Calculated properties

CoSi thermal ALD with alternating Co(CH₂CHCH₂)(CO)₃ and SiH₄ pulses, Co(CH₂CHCH₂)(CO)₃ first, on CoSi(100) with mixed Co–Si termination, doses: 10 Pa for 2 s then 100 Pa for 10 s, with 5 s purges by a mean-field microkinetic model on rev-vdW-DF2 (worse than guessing on published processes) (remark: this model missed its lab check; growth from the precursor alone may be false; the model has no sink for the precursor's carbon, so any that stays limits growth; no growth of CoSi, with solid C favoured; that may be false, as this functional puts deposition too far uphill; not yet steady) → net Co loading per cycle at T = 100 °C 0.034 atoms/nm², net Si loading per cycle at T = 100 °C 0.069 atoms/nm²
thermal atomic layer deposition of CoSi₂ from Co(CH₂CHCH₂)(CO)₃, followed by SiHCl₃ and then H₂, on the Si-terminated CoSi₂(111) surface, doses: 10 Pa for 2 s then 100 Pa for 10 s then 100 Pa for 10 s, with 5 s purges by a mean-field microkinetic model on optB88-vdW//rev-vdW-DF2 (worse than guessing on published processes) (remark: this model missed its lab check; growth from the precursor alone may be false; the model has no sink for the precursor's carbon, so any that stays limits growth; saturation is unsure, as dense layers rebuild the surface; self-limited growth, with solid C favoured) → net Co loading per cycle at T = 300 °C 1.1 atoms/nm², net Si loading per cycle at T = 300 °C 1.6 atoms/nm²